Computed values

hydroxylated anatase TiO2(001) at a terminal OH coverage of 4.7 nm⁻², Si atom (bonded to N and 3 C) of intact adsorbed trimethyl(pyrrolidino)silane, at a coverage of 0.78/nm² by r²SCAN+rVV10 (remark: the real surface's full reconstruction is left out; at best metastable, as a reacted form is lower) => internuclear distance of the silicon-nitrogen bond 1.81 Å, distance from Si to its nearest bonded C neighbour 1.85 Å, largest bond length d(Si–C) 1.87 Å, z − z(top heavy atom of the adsorbate-free surface) 1.9 Å
bare Pt(111), Si atom (bonded to N and 3 C) of intact adsorbed SiMe3(NMe2), coverage 0.94 per nm² by r²SCAN+rVV10 => internuclear distance of the silicon-nitrogen bond 1.85 Å, distance from Si to its nearest bonded C neighbour 1.85 Å, largest bond length d(Si–C) 1.88 Å, z − z(top heavy atom of the adsorbate-free surface) 3.5 Å